DFT results

* ZnCdIn<sub>4</sub>O<sub>8</sub> (zinc cadmium indium oxide) (F-43m): BLYP mean electron effective mass 0.17 electron masses
* BiSb<sub>3</sub>Te<sub>6</sub> (Pm): r²SCAN (remark: doubtful: the gap is so narrow that the bands may be inverted) mean electron effective mass 0.10 electron masses
* Ag<sub>2</sub>Mg<sub>4</sub>Ga<sub>2</sub>Se<sub>3</sub>S<sub>5</sub> (P1): mBJ mean electron effective mass 0.29 electron masses
* Ag<sub>10</sub>SbPS<sub>8</sub> (Cm): LDA mean electron effective mass 0.21 electron masses
* Na8Tl2ClF7Br2 (Pm): BLYP mean electron effective mass 0.73 electron masses
* GeSn<sub>2</sub>N<sub>4</sub> (P2<sub>1</sub>/m): GGA-PBEsol mean electron effective mass 0.13 electron masses
* SrPbHfTiO<sub>6</sub> (I-4): mBJ (remark: doubtful) mean electron effective mass 1.12 electron masses
* zinc-blende BeSe (F-43m): PBE+D3(BJ) mean electron effective mass 0.35 electron masses
* In2Ga4ScAlO12 (P1): GGA-PBEsol mean electron effective mass 0.26 electron masses
* GaAlS<sub>3</sub> (gallium aluminum sulfide) (C2/m): RPBE mean electron effective mass 0.17 electron masses
* BaPbSr2Hf4O12 (P4/mmm): GGA-PBE (remark: doubtful) mean electron effective mass 0.85 electron masses
* K<sub>2</sub>NaTaNb<sub>2</sub>O<sub>9</sub> (Pm): r²SCAN mean electron effective mass 0.51 electron masses
* PbF4 (I4/mmm): PBE+D3 mean electron effective mass 0.66 electron masses
* Li<sub>4</sub>ZrTiO<sub>6</sub> (lithium zirconium titanium oxide) (C2): GGA-PBEsol mean electron effective mass 0.99 electron masses
* ZrGe<sub>2</sub>Si<sub>3</sub>N<sub>8</sub> (Pm): LDA mean electron effective mass 0.55 electron masses
* Hf<sub>3</sub>S<sub>4</sub>Se<sub>2</sub> (C2/m): rev-vdW-DF2 (remark: doubtful) mean electron effective mass 0.51 electron masses
* SiGe<sub>5</sub>N<sub>8</sub> (R-3m): r²SCAN mean electron effective mass 0.39 electron masses
* YLuCl6 (C2): LDA (remark: doubtful) mean electron effective mass 1.16 electron masses
* Cs4H4Se3SO16 (P1): GGA-PBE mean electron effective mass 0.87 electron masses
* WMoSe4 (Pmma), sheet, 1 layer: optB88-vdW (remark: doubtful) mean electron effective mass 0.68 electron masses
* Cs4HfZrI7Br5 (P1): r²SCAN (remark: doubtful) mean electron effective mass 1.38 electron masses
* CsTl3Pb4Br12 (Pm): revPBE mean electron effective mass 0.49 electron masses
* Ge<sub>5</sub>S<sub>2</sub>Te<sub>3</sub> (Cm): GGA-PBEsol mean electron effective mass 0.17 electron masses
* Sn<sub>4</sub>SeS<sub>3</sub> (Pm): rev-vdW-DF2 mean electron effective mass 0.21 electron masses
* B<sub>2</sub>NP (P3m1): GGA-PBE mean electron effective mass 0.42 electron masses
* RbNaF<sub>2</sub> (rubidium sodium fluoride) (P4/mmm): r²SCAN mean electron effective mass 0.55 electron masses
* Cd<sub>2</sub>AsP<sub>3</sub> (C2): LDA mean electron effective mass 0.27 electron masses
* ScGe2SbS5 (P3m1): LDA (remark: doubtful) mean electron effective mass 0.70 electron masses
* K2MgH2F2 (I4/mmm): GGA-PBE mean electron effective mass 0.70 electron masses
* Sc2GaAlN4 (Pm): GGA-PBE mean electron effective mass 0.53 electron masses
* PbSiCS (R3m): PBE+D3(BJ) mean electron effective mass 0.26 electron masses
* Ge<sub>5</sub>SSe<sub>2</sub>Te<sub>2</sub> (Cm): GLLB-SC mean electron effective mass 0.14 electron masses